Simulation summary

gaseous Te(SiMe3)⁻, singlet, anion of: (trimethylsilyl)tellurium
functional: ωB97X-D3(BJ)
Te–Si distance: 2.406 Å